Computed values

Task: estimate the LDA on r2SCAN+rVV10 geometries result for a free-standing (001) film of 6 cation layers cut from anatase (I41/amd) TiO2 (2×2 cell, with 3 × (O replaced by 2 F) on each face per 57 Å² cell) (remark: not checked against measurements).
Answer: γ_surf (mean of both faces, relative to the crystal and free HF and H2O at 0 K) -0.39 J/m², E_sub per substitution of 2 F for one O on the pristine slab, using HF and producing H2O (negative when energetically favoured) -2.032 eV and magnitude of the vacuum-level step across the film 0.00 eV

Q: What does LAK on r2SCAN geometries give for an O atom (bonded to 1 In, 1 Ga and 1 Zn; 3.52 Å from the defect) at an O vacancy holding two H (charge 0; as two H on metals; the missing O was bonded to 2 In, 1 Ga and 1 Zn; nearest metals Zn at 2.0 Å, Ga at 2.4 Å, In at 2.5 Å, In at 2.5 Å and Ga at 3.3 Å) in low-density amorphous structure of InGaZnO4 at 4.75 grams per cubic centimetre (remark: such values missed their lab check; a learned potential made the glass)?
A: The ¹⁷O C_Q is 4.20 MHz.

Q: What does transition-state theory on r2SCAN+rVV10 give for the reaction Ta-O + NH3 → Ta-NH2 + H-O of one molecule with one Ta-O bond in vitreous Ta2O5 (for cleavage of one 2.04 Å bond selected for a low transition-state energy, where the attacked Ta has 6 O neighbors and the departing O has 2 Ta neighbors, with an Ta–O–Ta angle of 110°) (remark: not checked against measurements; a learned potential made the glass; other bonds change too; may be several orders of magnitude too high; the search is unsure in glasses with a metal; includes the molecule's move from another atom, where it may react more easily; the attacked bond doesn't fully break; no tunnelling or back reaction)?
A: The log₁₀ of the elementary-step rate constant in s⁻¹ once the molecule has reached the bond, at 25 °C is 3.0.

Q: What does optB88-vdW//rev-vdW-DF2 give for the reaction Ti(CH3CH(CH3)O)4(NH2)* → Ti(CH3CH(CH3)OH)(CH3CH(CH3)O)3(NH)* on N/Ti-terminated TiN(100) (remark: the same calculation in rev-vdW-DF2 missed its lab check)?
A: The ETS − EIS, with the adsorbed reactant as initial state is 1.65 eV.

Q: What does r2SCAN+rVV10 give for the band of the symmetric C-H stretch of CH3 bonded to Si (3 modes per cell) at the reacting site after the step O-H* + SiMe3(NMe2) → O-SiMe3* + HNMe2 on hydroxylated (0001) surface of wurtzite ZnO with 5.6 bridging OH groups per nm² (simulation cell of 1.1 nm²) (remark: not checked against measurements; the slab has an unscreened polarization field; the product may have lower forms)?
A: The absolute IR intensity A per cell (E-field perpendicular to the surface) is 3.5 km/mol.

Task: estimate the detailed balance with unit sticking on r2SCAN+rVV10//rev-vdW-DF2 result for SiH3Br adsorbed on the Mo(111) surface (remark: the same calculation in rev-vdW-DF2 missed its lab check on binding energies).
Answer: log10(k_des/s⁻¹) at 200 °C -8.9, log10(k_des/s⁻¹) at 300 °C -4.6 and log10(k_des/s⁻¹) at 400 °C -1.6

Task: estimate the harmonic transition-state theory on optB88-vdW//rev-vdW-DF2 result for *CCHCH2CHCCH2CH2CHO → *CCHCH2CCCH2CH2CHO + *H over Ru(0001) (remark: the same calculation in rev-vdW-DF2 missed its lab check on barriers).
Answer: log10(k1/s⁻¹), forward step, T = 200 °C 12.3, log10(k1/s⁻¹), forward step, T = 300 °C 12.5, log10(k1/s⁻¹), forward step, T = 400 °C 12.7 and 300 °C reverse rate constant per site at unit coverages, log10(k/s⁻¹) 5.5

Q: What does r2SCAN+rVV10 give for a gain peak (mostly the Si-H stretch of SiH bonded to three Si) in the infrared difference spectrum (after less before, reacting groups only, field normal to the surface, 20 cm-1 line width) of the step O-H* + HfCl4 → O-HfCl3* + HCl on Si(100)-2×1 saturated with one OH and one H per dimer (OH groups aligned on one side of the row) (simulation cell of 1.2 nm²) (remark: not checked against measurements; this method's intensities are noisy on Si and Ge, and weak ones by twofold or more; the product may have lower forms)?
A: The IR intensity gain per cell, expressed as a single line of equal peak height is 6.2 km/mol.

Task: estimate the optB88-vdW//rev-vdW-DF2 result for Al(N(CH3)2)2(Me-amd) on Al/Rh-terminated RhAl(110) (Me-amd: N,N'-dimethylacetamidinate) (remark: the same calculation in rev-vdW-DF2 missed its lab check).
Answer: energy of adsorption (negative = exothermic) -2.71 eV and energy of formation from Al(s), CH4(g), NH3(g) and H2(g) 3.59 eV

Task: estimate the optB88-vdW//rev-vdW-DF2 result for the reaction Ti(N(CH3)2)2* + H* → Ti(N(CH3)2)* + HN(CH3)2* on Si-terminated C54-TiSi2(111) (remark: the same calculation in rev-vdW-DF2 missed its lab check; the saddle is only one stage's, and another may be higher; DFT didn't follow the whole path).
Answer: activation energy relative to the separately adsorbed reactants 1.09 eV

Task: estimate the r²SCAN result for a Ga atom (bonded to 4 O; 2.85 Å from the defect) at interstitial H (charge -1; as a hydroxyl; nearest metals Zn at 2.4 Å, Zn at 2.5 Å, Ga at 2.5 Å, Ga at 2.8 Å and In at 3.2 Å) in amorphous oxide with a metal composition of In:Ga:Zn = 1:1:4 (remark: such values missed their lab check; a learned potential made the glass; it may ionize in a larger cell; metals trap two of the electrons, and in HSE06 such forms are almost never as stable as charge +1; includes a lasting rearrangement of the glass).
Answer: gallium-71 quadrupolar coupling C_Q -12.8 MHz and ηQ 0.23

Q: What does transition-state theory on ωB97M-V//r2SCAN+rVV10 give for the reaction [C2F3O2]* + Hf(NMe2)4 → NMe2* + [C2F3O2]Hf(NMe2)3 (Hf(NMe2)4 = tetrakis(dimethylamido)hafnium) at a full inhibitor layer of CF3COOH (bound by CF3COOH + NH2* → C2O2F3* + NH3; 3.4 per nm²), less one molecule per cell, on amorphous Si3N4 with 4.3×10¹⁴ cm⁻² NH2 and 4.3×10¹⁴ cm⁻² NH (supercell area 1.16 nm², p_gas = 10 Pa) (remark: not checked against measurements; an unconfirmed saddle; its edge-sharing tetrahedra may be unusually reactive; one patch of a glass that a learned potential made; the slab has a lower form; with estimated vibrations)?
A: The log10 of the surface reaction rate constant relative to the adsorbed state, k in s⁻¹, T = 250 °C is -10.5.

Task: estimate the ωB97M-V//ωB97X-D3(BJ) result for the gas-phase dissociation SO2I2⁺ (in loosely held pieces) → SOI2⁺ (rearranged) + O (remark: not checked against measurements).
Answer: reaction energy for dissociation at 0 K 5.38 eV

Q: What does r2SCAN-D4/SMD//B3LYP-D4 give for the aqueous cleavage of the In-As bond of InCl2(H2O)-AsH2 (a cluster model of InAs) by H3PO4 (3 further explicit waters, etchant at 1 mol/L, a path on which the metal first binds the new group) (remark: this method missed its lab check; the metal has fewer neighbors than in many solids, so may react far more easily than its film; the metal may hold too few waters; ωB97M-V's barriers on metals are below measured ones)?
A: The overall free-energy barrier ΔG‡ (25 °C, largest climb from the reactants or any earlier minimum) is 56.1 kJ/mol and the log10 of the Eyring rate constant per bond (s⁻¹) at 25 °C and 1 M etchant is 3.0.

Task: estimate the HSE result for H_i in monoclinic HfO2 [P2_1/c, monoclinic] (minimum-energy configuration at every charge state) (remark: it may have changed its form; not checked against measurements).
Answer: strain-induced shift in formation energy under -2% in-plane biaxial strain on (001), q = -1, EF = E_VBM 145 meV

Q: What does harmonic transition-state theory on optB88-vdW//rev-vdW-DF2 give for the surface reaction Ta(NH)F(a) → Ta(NH)(a) + F(a) on the N termination of ε-TaN(10-11) (remark: the same calculation in rev-vdW-DF2 missed its lab check on barriers)?
A: The log10(k1/s⁻¹), forward step, T = 200 °C is 2.2, the log10(k1/s⁻¹), forward step, T = 300 °C is 4.0, the log10(k1/s⁻¹), forward step, T = 400 °C is 5.2 and the 300 °C reverse rate constant per site at unit coverages, log10(k/s⁻¹) is 6.7.

Task: estimate the PBEsol (partly with r2SCAN force constants) + T-matrix and Boltzmann transport result for In_Ga in α-Ga2O3 (charge state 0, defect concentration 1×10²⁰ cm⁻³, T = 300 K, within the RTA) (remark: the same calculation in r2SCAN missed its lab check).
Answer: phonon frequency at 50% cumulative lattice thermal conductivity 2.5 THz and cutoff phonon mean free path for 50% accumulation of κ_lat 62 nm

Task: estimate the CCSD(T)//ωB97X-D3(BJ) result for the gas-phase dissociation InMe2(vinyl) → InMe2 + C2H3 (remark: not checked against measurements).
Answer: BDE(0 K) 3.11 eV

Task: estimate the ωB97M-V//ωB97X-D3(BJ) result for the gas-phase ion-pair formation e⁻ + In(MeCp)Me2 → In(MeCp)Me⁺ + CH3⁻ + e⁻ (remark: not checked against measurements).
Answer: thermochemical threshold Eth(0 K) 8.17 eV

Q: What does r2SCAN+rVV10 give for La-doped wurtzite AlN with La on 16.7% of cation sites ((0001) film, equibiaxial strain +2%, one SQS realization (Al40La8N48), single polarization domain) (remark: not checked against measurements)?
A: The elastic constant C11 is 263 GPa, the elastic constant C12 is 110 GPa, the elastic constant C13 is 100 GPa, the elastic constant C33 is 280 GPa and the elastic constant C44 is 85 GPa.

Q: What does r2SCAN+rVV10 with PBEsol's Born charges and ε∞ give for perovskite-type SrTiO3 in which magnesium replaces 1 of the titanium atoms and lanthanum replaces 2 of the strontium atoms in 4 formula units (lowest-energy config. found, stress = 0, SG P1, pseudocubic a ≤ b ≤ c, single domain, 0 K, const. strain) (remark: this method missed its lab check; the cell is polar, so this may be a frozen ferroelectric's response; omits the quantum motion that keeps real SrTiO3 non-polar)?
A: The static relative permittivity εr (lowest principal value) is 56.5, the median eigenvalue of the static permittivity tensor εs is 72.9 and the largest principal static dielectric constant is 143.

Task: estimate the B3LYP-D4/C-PCM with 12 explicit outer waters result for aqueous [FeCl2(H2O)4]⁺ (octahedral, sextet).
Answer: av. Fe–Cl bond distance 2.301 Å, average iron–water bond length 2.115 Å, hydrogen-bond number NHB (donor: solute, acceptor: outer waters) 7 and number of HOH···solute hydrogen bonds from the outer waters 3

Task: estimate the rev-vdW-DF2//r2SCAN+rVV10 result for the reaction O-AlMe2* + NH2 → O-AlMe(CH2)* + NH3 (hydrogen abstraction by a radical; following O-H* + AlMe3 → O-AlMe2* + CH4; the grafted Al is bonded to one O and one OH of the surface) on (101) face of α-cristobalite (SiO2) bearing 4.9 single silanols (≡Si–OH) per square nanometre (simulation cell of area 1.63 nm²) (remark: not checked against measurements; no other adsorption site was searched).
Answer: energy change on reactant adsorption (adsorbed minus separated) -0.43 eV

Q: What does LDA on r2SCAN+rVV10 geometries give for a freestanding ZrO2 membrane with (111) faces and 5 cation layers, derived from the centrosymmetric Pbcn polymorph (indices for (a, b, c) = (5.0, 5.6, 5.2) Å, 2 H2O(ads) per 48 Å² on each side) (remark: not checked against measurements)?
A: The E_rel of the parent crystal (reference: bulk monoclinic P21/c) is 198.1 meV per cation.